DFT results

With LDA, we obtain for $\mathrm{v_{Si}}$ (q = 0) (next to 4 Ge) in trigonal Si$_3$CGe$_2$ (P3m1) (24-atom cell, from the pure elements) (remark: doubtful: it includes the strain energy of another functional's geometry) an E$_{form}$ of 1.31 eV.
Calculations on hexagonal close-packed Ag(0001) (14.1 Å film) with RPBE yield a work function Φ of 4.29 eV. Measurements on Ag (phase not stated) find a work function of 4.26 eV (relatively uncertain, photoemission).
Calculations on tetragonal YB$_2$C$_2$(101) (P4/mbm) (8.8 Å film) with PET-OMat-S (machine-learned potential) yield a surface energy σ of 1.82 J m⁻².
Calculations on $\mathrm{Zn_{Al}}$ (site 2 of 3) in rhombohedral Al$_3$GaO$_6$ (R3) (1 in 12) with vdW-DF-cx (remark: doubtful: it includes the strain energy of another functional's geometry) yield a substitution energy E$_{sub}$ of 5.95 eV.
Calculations on $\mathrm{Sr_{Y}}$ (site 3 of 5) in monoclinic LaY$_5$O$_9$ (Cm) (10% Sr) with vdW-DF2 (remark: doubtful: a missing or small moment may come from starting with too little spin, or none) yield a net magnetic moment of the simulation cell (spin only) of 0.000 μB and a maximum spin magnetic moment on a single atom of 0.000 μB.
Calculations on the (11-20) surface of CrMo3C2N2 (P-3m1) (4.2 Å film) with GGA-PBEsol (remark: doubtful) yield a surface energy σ of 3.29 J m⁻².
With MACE-MPA-0 (machine-learned potential), we obtain for monoclinic TaNb$_5$As$_3$P$_3$ (Cm) a formation energy per atom of -0.79 eV per atom.
Calculations on $\mathrm{Zn_{In}}$ in orthorhombic Sc$_3$InN$_4$ (Pmmm) (1 in 4) with GGA-PBE yield a substitution energy E$_{sub}$ of 0.76 eV.